Simulation summary

With r2SCAN, we obtain for aluminium orthovanadate (space group C222_1, No. 20) an electron effective mass mn* (density of states) of 7.1 m0, an effective density of states in the conduction band at 300 K of 4.7e+20 cm^-3, a gap to the next-higher conduction band of 0.00 eV, a hole effective mass of 2.1 m0, a hole density-of-states effective mass of 12 m0 and an effective density of states for holes at T = 300 K of 9.8e+20 cm^-3.
With r2SCAN, we obtain for RhIrPt2 (space group R3m, No. 160) a ΔEf of 0.0 eV per atom.